Q: What does binary-encounter-Bethe (BEB) theory on G0W0 levels//ωB97X-D3(BJ) give for gaseous InCl3(OH2) (name: aquatrichloroindium) (remark: not checked against measurements)?
A: The electron collisional ionisation rate coefficient in a Maxwellian plasma with kT_e = 2 eV is 3.1e-16 m³/s, the electron collisional ionisation rate coefficient in a Maxwellian plasma with kT_e = 3 eV is 3e-15 m³/s, the electron collisional ionisation rate coefficient in a Maxwellian plasma with kT_e = 5 eV is 2.1e-14 m³/s and the electron collisional ionisation rate coefficient in a Maxwellian plasma with kT_e = 10 eV is 1.1e-13 m³/s.

Task: estimate the binary-encounter-Bethe (BEB) theory on G0W0 levels//ωB97X-D3(BJ) result for gaseous Hf(CF3)(OMe)3 (name: trimethoxo(trifluoromethyl)hafnium) (remark: not checked against measurements).
Answer: electron collisional ionisation rate coefficient in a Maxwellian plasma with kT_e = 2 eV 3.2e-16 m³/s, electron collisional ionisation rate coefficient in a Maxwellian plasma with kT_e = 3 eV 3.1e-15 m³/s, electron collisional ionisation rate coefficient in a Maxwellian plasma with kT_e = 5 eV 2.3e-14 m³/s and electron collisional ionisation rate coefficient in a Maxwellian plasma with kT_e = 10 eV 1.4e-13 m³/s

Q: What does binary-encounter-Bethe (BEB) theory on G0W0 levels//ωB97X-D3(BJ) give for gaseous PHBr2 (name: dibromophosphine) (remark: not checked against measurements)?
A: The electron collisional ionisation rate coefficient in a Maxwellian plasma with kT_e = 2 eV is 4.2e-16 m³/s, the electron collisional ionisation rate coefficient in a Maxwellian plasma with kT_e = 3 eV is 3.5e-15 m³/s, the electron collisional ionisation rate coefficient in a Maxwellian plasma with kT_e = 5 eV is 2.2e-14 m³/s and the electron collisional ionisation rate coefficient in a Maxwellian plasma with kT_e = 10 eV is 1e-13 m³/s.

Task: estimate the binary-encounter-Bethe (BEB) theory on G0W0 levels//ωB97X-D3(BJ) result for gaseous WCl5(NMe3) (name: pentachloro(trimethylamine)tungsten) (remark: not checked against measurements).
Answer: electron collisional ionisation rate coefficient in a Maxwellian plasma with kT_e = 2 eV 8.2e-16 m³/s, electron collisional ionisation rate coefficient in a Maxwellian plasma with kT_e = 3 eV 7e-15 m³/s, electron collisional ionisation rate coefficient in a Maxwellian plasma with kT_e = 5 eV 4.7e-14 m³/s and electron collisional ionisation rate coefficient in a Maxwellian plasma with kT_e = 10 eV 2.4e-13 m³/s

Task: estimate the binary-encounter-Bethe (BEB) theory on G0W0 levels//ωB97X-D3(BJ) result for gaseous Mo(OAc)3 (name: tris(acetato)molybdenum) (remark: not checked against measurements).
Answer: electron collisional ionisation rate coefficient in a Maxwellian plasma with kT_e = 2 eV 6.4e-16 m³/s, electron collisional ionisation rate coefficient in a Maxwellian plasma with kT_e = 3 eV 4.9e-15 m³/s, electron collisional ionisation rate coefficient in a Maxwellian plasma with kT_e = 5 eV 3.3e-14 m³/s and electron collisional ionisation rate coefficient in a Maxwellian plasma with kT_e = 10 eV 1.8e-13 m³/s

Task: estimate the binary-encounter-Bethe (BEB) theory on G0W0 levels//ωB97X-D3(BJ) result for gaseous IrOI (name: iodooxoiridium) (remark: not checked against measurements; a ground state's spin is unsure; spin-contaminated).
Answer: electron collisional ionisation rate coefficient in a Maxwellian plasma with kT_e = 2 eV 5.1e-16 m³/s, electron collisional ionisation rate coefficient in a Maxwellian plasma with kT_e = 3 eV 3.8e-15 m³/s, electron collisional ionisation rate coefficient in a Maxwellian plasma with kT_e = 5 eV 2.2e-14 m³/s and electron collisional ionisation rate coefficient in a Maxwellian plasma with kT_e = 10 eV 1e-13 m³/s

Task: estimate the binary-encounter-Bethe (BEB) theory on G0W0 levels//ωB97X-D3(BJ) result for gaseous ZnH(OtBu) (name: (tert-butoxo)hydridozinc) (remark: not checked against measurements).
Answer: electron collisional ionisation rate coefficient in a Maxwellian plasma with kT_e = 2 eV 3.1e-16 m³/s, electron collisional ionisation rate coefficient in a Maxwellian plasma with kT_e = 3 eV 2.8e-15 m³/s, electron collisional ionisation rate coefficient in a Maxwellian plasma with kT_e = 5 eV 1.9e-14 m³/s and electron collisional ionisation rate coefficient in a Maxwellian plasma with kT_e = 10 eV 1.1e-13 m³/s

Task: estimate the binary-encounter-Bethe (BEB) theory on G0W0 levels//ωB97X-D3(BJ) result for gaseous Se(SH) (name: (sulfanyl)selenium) (remark: not checked against measurements).
Answer: electron collisional ionisation rate coefficient in a Maxwellian plasma with kT_e = 2 eV 4.7e-16 m³/s, electron collisional ionisation rate coefficient in a Maxwellian plasma with kT_e = 3 eV 3.2e-15 m³/s, electron collisional ionisation rate coefficient in a Maxwellian plasma with kT_e = 5 eV 1.8e-14 m³/s and electron collisional ionisation rate coefficient in a Maxwellian plasma with kT_e = 10 eV 7.7e-14 m³/s

Q: What does binary-encounter-Bethe (BEB) theory on G0W0 levels//ωB97X-D3(BJ) give for gaseous SnMe3(OCH2CF3) (name: trimethyl(2,2,2-trifluoroethoxo)tin) (remark: not checked against measurements)?
A: The electron collisional ionisation rate coefficient in a Maxwellian plasma with kT_e = 2 eV is 3.3e-16 m³/s, the electron collisional ionisation rate coefficient in a Maxwellian plasma with kT_e = 3 eV is 3.1e-15 m³/s, the electron collisional ionisation rate coefficient in a Maxwellian plasma with kT_e = 5 eV is 2.3e-14 m³/s and the electron collisional ionisation rate coefficient in a Maxwellian plasma with kT_e = 10 eV is 1.3e-13 m³/s.

Task: estimate the binary-encounter-Bethe (BEB) theory on G0W0 levels//ωB97X-D3(BJ) result for gaseous GaH2Ph (name: dihydrido(phenyl)gallium) (remark: not checked against measurements).
Answer: electron collisional ionisation rate coefficient in a Maxwellian plasma with kT_e = 2 eV 6.2e-16 m³/s, electron collisional ionisation rate coefficient in a Maxwellian plasma with kT_e = 3 eV 4.6e-15 m³/s, electron collisional ionisation rate coefficient in a Maxwellian plasma with kT_e = 5 eV 2.7e-14 m³/s and electron collisional ionisation rate coefficient in a Maxwellian plasma with kT_e = 10 eV 1.3e-13 m³/s

Task: estimate the binary-encounter-Bethe (BEB) theory on G0W0 levels//ωB97X-D3(BJ) result for gaseous C6F12O (name: perfluoro(2-methyl-3-pentanone)) (remark: not checked against measurements).
Answer: electron collisional ionisation rate coefficient in a Maxwellian plasma with kT_e = 2 eV 4.9e-17 m³/s, electron collisional ionisation rate coefficient in a Maxwellian plasma with kT_e = 3 eV 8.1e-16 m³/s, electron collisional ionisation rate coefficient in a Maxwellian plasma with kT_e = 5 eV 9.8e-15 m³/s and electron collisional ionisation rate coefficient in a Maxwellian plasma with kT_e = 10 eV 8.5e-14 m³/s

Task: estimate the binary-encounter-Bethe (BEB) theory on G0W0 levels//ωB97X-D3(BJ) result for gaseous SnCl3 (name: tin trichloride) (remark: not checked against measurements).
Answer: electron collisional ionisation rate coefficient in a Maxwellian plasma with kT_e = 2 eV 2.9e-16 m³/s, electron collisional ionisation rate coefficient in a Maxwellian plasma with kT_e = 3 eV 2.8e-15 m³/s, electron collisional ionisation rate coefficient in a Maxwellian plasma with kT_e = 5 eV 2e-14 m³/s and electron collisional ionisation rate coefficient in a Maxwellian plasma with kT_e = 10 eV 1e-13 m³/s

Task: estimate the binary-encounter-Bethe (BEB) theory on G0W0 levels//ωB97X-D3(BJ) result for gaseous MnF2 (name: manganese difluoride) (remark: not checked against measurements).
Answer: electron collisional ionisation rate coefficient in a Maxwellian plasma with kT_e = 2 eV 4.2e-17 m³/s, electron collisional ionisation rate coefficient in a Maxwellian plasma with kT_e = 3 eV 5.2e-16 m³/s, electron collisional ionisation rate coefficient in a Maxwellian plasma with kT_e = 5 eV 4.7e-15 m³/s and electron collisional ionisation rate coefficient in a Maxwellian plasma with kT_e = 10 eV 3e-14 m³/s

Q: What does binary-encounter-Bethe (BEB) theory on G0W0 levels//ωB97X-D3(BJ) give for gaseous TaCl4(NEtMe) (name: tetrachloro(ethylmethylamido)tantalum) (remark: not checked against measurements)?
A: The electron collisional ionisation rate coefficient in a Maxwellian plasma with kT_e = 2 eV is 5.9e-16 m³/s, the electron collisional ionisation rate coefficient in a Maxwellian plasma with kT_e = 3 eV is 5.5e-15 m³/s, the electron collisional ionisation rate coefficient in a Maxwellian plasma with kT_e = 5 eV is 3.8e-14 m³/s and the electron collisional ionisation rate coefficient in a Maxwellian plasma with kT_e = 10 eV is 2.1e-13 m³/s.

Q: What does binary-encounter-Bethe (BEB) theory on G0W0 levels//ωB97X-D3(BJ) give for gaseous AlCpCl (name: chloro(cyclopentadienyl)aluminium) (remark: not checked against measurements)?
A: The electron collisional ionisation rate coefficient in a Maxwellian plasma with kT_e = 2 eV is 9.7e-16 m³/s, the electron collisional ionisation rate coefficient in a Maxwellian plasma with kT_e = 3 eV is 6e-15 m³/s, the electron collisional ionisation rate coefficient in a Maxwellian plasma with kT_e = 5 eV is 3.2e-14 m³/s and the electron collisional ionisation rate coefficient in a Maxwellian plasma with kT_e = 10 eV is 1.5e-13 m³/s.

Q: What does binary-encounter-Bethe (BEB) theory on G0W0 levels//ωB97X-D3(BJ) give for gaseous Ta(NtBu)(NH2) (name: amido(tert-butylimido)tantalum) (remark: not checked against measurements)?
A: The electron collisional ionisation rate coefficient in a Maxwellian plasma with kT_e = 2 eV is 2.2e-15 m³/s, the electron collisional ionisation rate coefficient in a Maxwellian plasma with kT_e = 3 eV is 1.1e-14 m³/s, the electron collisional ionisation rate coefficient in a Maxwellian plasma with kT_e = 5 eV is 4.8e-14 m³/s and the electron collisional ionisation rate coefficient in a Maxwellian plasma with kT_e = 10 eV is 2e-13 m³/s.

Q: What does binary-encounter-Bethe (BEB) theory on G0W0 levels//ωB97X-D3(BJ) give for gaseous InMe(NEt2) (name: (diethylamido)(methyl)indium) (remark: not checked against measurements)?
A: The electron collisional ionisation rate coefficient in a Maxwellian plasma with kT_e = 2 eV is 1.2e-15 m³/s, the electron collisional ionisation rate coefficient in a Maxwellian plasma with kT_e = 3 eV is 7e-15 m³/s, the electron collisional ionisation rate coefficient in a Maxwellian plasma with kT_e = 5 eV is 3.7e-14 m³/s and the electron collisional ionisation rate coefficient in a Maxwellian plasma with kT_e = 10 eV is 1.7e-13 m³/s.

Task: estimate the binary-encounter-Bethe (BEB) theory on G0W0 levels//ωB97X-D3(BJ) result for gaseous VCpF (name: (cyclopentadienyl)fluorovanadium) (remark: not checked against measurements).
Answer: electron collisional ionisation rate coefficient in a Maxwellian plasma with kT_e = 2 eV 6.3e-16 m³/s, electron collisional ionisation rate coefficient in a Maxwellian plasma with kT_e = 3 eV 4.2e-15 m³/s, electron collisional ionisation rate coefficient in a Maxwellian plasma with kT_e = 5 eV 2.4e-14 m³/s and electron collisional ionisation rate coefficient in a Maxwellian plasma with kT_e = 10 eV 1.2e-13 m³/s

Q: What does binary-encounter-Bethe (BEB) theory on G0W0 levels//ωB97X-D3(BJ) give for gaseous Rh(OMe)3 (name: trimethoxorhodium) (remark: not checked against measurements)?
A: The electron collisional ionisation rate coefficient in a Maxwellian plasma with kT_e = 2 eV is 6.4e-16 m³/s, the electron collisional ionisation rate coefficient in a Maxwellian plasma with kT_e = 3 eV is 4.6e-15 m³/s, the electron collisional ionisation rate coefficient in a Maxwellian plasma with kT_e = 5 eV is 2.8e-14 m³/s and the electron collisional ionisation rate coefficient in a Maxwellian plasma with kT_e = 10 eV is 1.4e-13 m³/s.

Task: estimate the binary-encounter-Bethe (BEB) theory on G0W0 levels//ωB97X-D3(BJ) result for gaseous WF3Cl (name: chlorotrifluorotungsten) (remark: not checked against measurements; a ground state's spin is unsure).
Answer: electron collisional ionisation rate coefficient in a Maxwellian plasma with kT_e = 2 eV 2.2e-16 m³/s, electron collisional ionisation rate coefficient in a Maxwellian plasma with kT_e = 3 eV 1.7e-15 m³/s, electron collisional ionisation rate coefficient in a Maxwellian plasma with kT_e = 5 eV 1.2e-14 m³/s and electron collisional ionisation rate coefficient in a Maxwellian plasma with kT_e = 10 eV 6.5e-14 m³/s

Q: What does binary-encounter-Bethe (BEB) theory on G0W0 levels//ωB97X-D3(BJ) give for gaseous CH2Ph (name: benzyl radical) (remark: not checked against measurements)?
A: The electron collisional ionisation rate coefficient in a Maxwellian plasma with kT_e = 2 eV is 7.4e-16 m³/s, the electron collisional ionisation rate coefficient in a Maxwellian plasma with kT_e = 3 eV is 4.7e-15 m³/s, the electron collisional ionisation rate coefficient in a Maxwellian plasma with kT_e = 5 eV is 2.6e-14 m³/s and the electron collisional ionisation rate coefficient in a Maxwellian plasma with kT_e = 10 eV is 1.2e-13 m³/s.

Task: estimate the binary-encounter-Bethe (BEB) theory on G0W0 levels//ωB97X-D3(BJ) result for gaseous WCp(NO) (name: (cyclopentadienyl)(nitrosyl)tungsten) (remark: not checked against measurements; a ground state's spin is unsure; spin-contaminated).
Answer: electron collisional ionisation rate coefficient in a Maxwellian plasma with kT_e = 2 eV 1.9e-15 m³/s, electron collisional ionisation rate coefficient in a Maxwellian plasma with kT_e = 3 eV 9.7e-15 m³/s, electron collisional ionisation rate coefficient in a Maxwellian plasma with kT_e = 5 eV 4.4e-14 m³/s and electron collisional ionisation rate coefficient in a Maxwellian plasma with kT_e = 10 eV 1.8e-13 m³/s

Task: estimate the binary-encounter-Bethe (BEB) theory on G0W0 levels//ωB97X-D3(BJ) result for gaseous HI (name: hydrogen iodide) (remark: not checked against measurements).
Answer: electron collisional ionisation rate coefficient in a Maxwellian plasma with kT_e = 2 eV 2.6e-16 m³/s, electron collisional ionisation rate coefficient in a Maxwellian plasma with kT_e = 3 eV 2e-15 m³/s, electron collisional ionisation rate coefficient in a Maxwellian plasma with kT_e = 5 eV 1.2e-14 m³/s and electron collisional ionisation rate coefficient in a Maxwellian plasma with kT_e = 10 eV 5.2e-14 m³/s

Q: What does binary-encounter-Bethe (BEB) theory on G0W0 levels//ωB97X-D3(BJ) give for gaseous Rh(OAc)2 (name: bis(acetato)rhodium) (remark: not checked against measurements)?
A: The electron collisional ionisation rate coefficient in a Maxwellian plasma with kT_e = 2 eV is 4.7e-16 m³/s, the electron collisional ionisation rate coefficient in a Maxwellian plasma with kT_e = 3 eV is 3.8e-15 m³/s, the electron collisional ionisation rate coefficient in a Maxwellian plasma with kT_e = 5 eV is 2.6e-14 m³/s and the electron collisional ionisation rate coefficient in a Maxwellian plasma with kT_e = 10 eV is 1.4e-13 m³/s.

Q: What does binary-encounter-Bethe (BEB) theory on G0W0 levels//ωB97X-D3(BJ) give for gaseous MoCl5 (name: molybdenum pentachloride) (remark: not checked against measurements)?
A: The electron collisional ionisation rate coefficient in a Maxwellian plasma with kT_e = 2 eV is 4.3e-16 m³/s, the electron collisional ionisation rate coefficient in a Maxwellian plasma with kT_e = 3 eV is 4.1e-15 m³/s, the electron collisional ionisation rate coefficient in a Maxwellian plasma with kT_e = 5 eV is 2.9e-14 m³/s and the electron collisional ionisation rate coefficient in a Maxwellian plasma with kT_e = 10 eV is 1.6e-13 m³/s.

Q: What does binary-encounter-Bethe (BEB) theory on G0W0 levels//ωB97X-D3(BJ) give for gaseous Sc(NMe2)3 (name: tris(dimethylamido)scandium) (remark: not checked against measurements)?
A: The electron collisional ionisation rate coefficient in a Maxwellian plasma with kT_e = 2 eV is 1.5e-15 m³/s, the electron collisional ionisation rate coefficient in a Maxwellian plasma with kT_e = 3 eV is 9.2e-15 m³/s, the electron collisional ionisation rate coefficient in a Maxwellian plasma with kT_e = 5 eV is 5e-14 m³/s and the electron collisional ionisation rate coefficient in a Maxwellian plasma with kT_e = 10 eV is 2.3e-13 m³/s.

Task: estimate the binary-encounter-Bethe (BEB) theory on G0W0 levels//ωB97X-D3(BJ) result for gaseous CO2 (name: carbon dioxide) (remark: not checked against measurements).
Answer: electron collisional ionisation rate coefficient in a Maxwellian plasma with kT_e = 2 eV 1.4e-17 m³/s, electron collisional ionisation rate coefficient in a Maxwellian plasma with kT_e = 3 eV 2.2e-16 m³/s, electron collisional ionisation rate coefficient in a Maxwellian plasma with kT_e = 5 eV 2.4e-15 m³/s and electron collisional ionisation rate coefficient in a Maxwellian plasma with kT_e = 10 eV 1.8e-14 m³/s

Q: What does binary-encounter-Bethe (BEB) theory on Hartree-Fock orbitals with an ωB97M-V threshold give for gaseous IrCp(NMe3) (name: (cyclopentadienyl)(trimethylamine)iridium) (remark: not checked against measurements)?
A: The electron collisional ionisation rate coefficient in a Maxwellian plasma with kT_e = 2 eV is 2.9e-15 m³/s.

Task: estimate the binary-encounter-Bethe (BEB) theory on G0W0 levels//ωB97X-D3(BJ) result for gaseous Mo(N2) (name: (dinitrogen)molybdenum) (remark: not checked against measurements).
Answer: electron collisional ionisation rate coefficient in a Maxwellian plasma with kT_e = 2 eV 1.5e-15 m³/s, electron collisional ionisation rate coefficient in a Maxwellian plasma with kT_e = 3 eV 6.9e-15 m³/s, electron collisional ionisation rate coefficient in a Maxwellian plasma with kT_e = 5 eV 2.8e-14 m³/s and electron collisional ionisation rate coefficient in a Maxwellian plasma with kT_e = 10 eV 9.8e-14 m³/s

Task: estimate the binary-encounter-Bethe (BEB) theory on G0W0 levels//ωB97X-D3(BJ) result for gaseous Al2Me6 (name: trimethylaluminium dimer) (remark: not checked against measurements).
Answer: electron collisional ionisation rate coefficient in a Maxwellian plasma with kT_e = 2 eV 6.1e-16 m³/s, electron collisional ionisation rate coefficient in a Maxwellian plasma with kT_e = 3 eV 5.3e-15 m³/s, electron collisional ionisation rate coefficient in a Maxwellian plasma with kT_e = 5 eV 3.6e-14 m³/s and electron collisional ionisation rate coefficient in a Maxwellian plasma with kT_e = 10 eV 1.9e-13 m³/s

Q: What does binary-encounter-Bethe (BEB) theory on G0W0 levels//ωB97X-D3(BJ) give for gaseous SiMe3(dmae) (name: (2-dimethylaminoethoxy)trimethylsilane) (remark: not checked against measurements)?
A: The electron collisional ionisation rate coefficient in a Maxwellian plasma with kT_e = 2 eV is 6.4e-16 m³/s, the electron collisional ionisation rate coefficient in a Maxwellian plasma with kT_e = 3 eV is 5.3e-15 m³/s, the electron collisional ionisation rate coefficient in a Maxwellian plasma with kT_e = 5 eV is 3.6e-14 m³/s and the electron collisional ionisation rate coefficient in a Maxwellian plasma with kT_e = 10 eV is 1.9e-13 m³/s.

Q: What does binary-encounter-Bethe (BEB) theory on G0W0 levels//ωB97X-D3(BJ) give for gaseous Pt(acac)2 (name: bis(acetylacetonato)platinum) (remark: not checked against measurements)?
A: The electron collisional ionisation rate coefficient in a Maxwellian plasma with kT_e = 2 eV is 1.6e-15 m³/s, the electron collisional ionisation rate coefficient in a Maxwellian plasma with kT_e = 3 eV is 1.1e-14 m³/s, the electron collisional ionisation rate coefficient in a Maxwellian plasma with kT_e = 5 eV is 5.9e-14 m³/s and the electron collisional ionisation rate coefficient in a Maxwellian plasma with kT_e = 10 eV is 2.8e-13 m³/s.